crystal, symmetry, case, method, remark, theoretical Eg [eV]
W5Mo2N7, P-6m2, under +3% shear between [0001] and [11-20], DFT (PBEsol), -, 0.00
HfTi2N3, P-3m1, -1.6% biaxial strain in the (11-20) plane, DFT (PBEsol), -, 0.00
CuScSi2O6, C2/c, -, DFT (PBEsol), -, 2.74
ordered Al0.5Ga0.5As, Cm, "Cm-ordered, unlike-pair fraction 56%", PBEsol+D3(BJ), -, 1.02
Al7Te10, R32, -, HSE06@PBE, -, 2.19
ordered Sn0.25Ge0.125Si0.625, Pm, +1.5% biaxial strain parallel to (100), r2SCAN meta-GGA, doubtful: the gap is so narrow that the bands may be crossed or inverted, 0.13
ordered Ga0.125Al0.875N, Pmm2, -, HSE06@PBE, -, 4.50
Sr2PtSeO6, I4/m, -, DFT (PBE), -, 0.15